Calculations on m-ZrO2 (space group P21/c) with substitutional La at 3.12% of cation sites and Cl at 1.56% of anion sites (0 GPa, Zr31LaO63Cl quasirandom supercell, single configuration) with r2SCAN+rVV10 yield an effective coordination of Cl atoms of 3.3 and a mean bond distance of Cl to its bonded neighbours of 2.578 Å.